r²SCAN run on Pt₉SbSn₂ [P4/mmm] finished: lattice constant a = 4.037 Å, lattice constant c = 12.09 Å
r²SCAN run on Cu₃KP₂Rb₂ [R3̄m] finished: bulk modulus = 27 GPa
rSCAN run on AsCa₂CdSb [Cmc2₁] finished: calculated band gap = 1.1 eV
TASK run on HfV2MoO10 [Pmn21], Sn substituting for V (site 2 of 2), 1 in 4 finished: calculated widest gap near the Fermi level = 2.231 eV, calculated gap between filled and empty levels = 0.699 eV
GGA-PBEsol run on GaPd₂Sr [P6₃/mmc], neutral point defect Hᵢ, 32-atom supercell, referenced to the pure elements finished: formation energy = -0.6 eV
PET-OMat-S (machine-learned potential) run on AuInMg₂ [P4/mmm], neutral point defect V_Au, 32-atom supercell, referenced to the pure elements finished: formation energy = 1.2 eV
PBEsol+DMFT run on Co₃Rh [P6₃/mmc], (0001) facet, 4.1 Å thick layer finished: largest lasting moment of a d shell in the paramagnet = 1.123 μB, largest instantaneous moment of a d shell = 1.749 μB, mass enhancement of the quasiparticles = 2.720
HSE12s run on AuFe₂Pd₈, slab cut parallel to the (001) plane, about 12 Å thick, orientation given in the ordered crystal's axes, with platinum in place of the outermost palladium (remark: doubtful: the cells may be in different spin or electronic states, so their differences needn't come from the stated change) finished: work function = 4.7 eV
MS-PBEl run on BaBiGePt₂ [P2₁/m], (100) facet, 19.1 Å thick layer (remark: doubtful: it includes the strain energy of another functional's geometry) finished: surface energy = 0.6 J/m²
vdW-DF-cx run on HfO₄V [C2/m], (100) facet, 12.1 Å thick layer finished: electron affinity = 4.0 eV
HSE run on AlCo₃Mn₂ [Cmmm], (010) facet, 5.9 Å thick layer finished: calculated band gap = 0.0 eV
PBEsol+D3(BJ) run on Au₂SrZn₂ [I4/mmm], (100) facet, 8.4 Å thick layer finished: work function = 3.7 eV
HSE run on AsNbO₈Yb₂ [I4̄m2] finished: elastic Debye temperature = 409.8 K
HSE run on FSeZn [C2] finished: calculated band gap = 2.8 eV
r²SCAN run on NbRu2Al [Fm-3m], Au substituting for Al, 1 in 8 finished: lattice constant a = 6.169 Å, mean distance from the doped site to its 8 nearest neighbours = 2.754 Å, change in volume per atom = 0.710 %
r2SCAN+rVV10 run on Cl₆Mg₂Mn [C2/m], isolated sheet, 2 layers thick finished: mean electron effective mass = 1.55 electron masses
SevenNet-l3i5 (machine-learned potential) run on Cs₃F₆Rh [R3̄], neutral point defect V_Cs (site 1 of 2), 30-atom supercell, referenced to the pure elements finished: formation energy = 2.9 eV
GGA-PBEsol run on AlCu₃Ni [Cm] finished: density of states within about 0.4 eV of the Fermi level = 0.595 states/eV per atom, spin polarisation near the Fermi level = -10.40 %, largest spin moment on one atom = 0.173 μB
optB86b-vdW run on Cr₈Ru [I4/mmm], (110) facet, 18.1 Å thick layer finished: work function = 5.1 eV
r²SCAN run on AgCoY₂ [P4/mmm], (110) facet, 9.5 Å thick layer finished: net magnetic moment = 0.1 μB per atom
GGA-PBEsol run on PtIn5 [C2/m], Hg substituting for In (site 3 of 4), 1 in 20 finished: density of states within about 0.4 eV of the Fermi level = 0.281 states/eV per atom
r²SCAN run on Al₅CoMn₄ [P4/mmm], (110) facet, 5.8 Å thick layer finished: net magnetic moment = 1.5 μB per atom
GGA-PBEsol run on Sr3Au2Rh2Ge4 [C2/m], Ir substituting for Rh, 1 in 6 finished: substitution energy = 0.3 eV
LDA run on Zr6GeBi2 [P-62m], (10-10) surface, 19.8 Å film finished: density of states within about 0.2 eV of the Fermi level = 0.687 states/eV per atom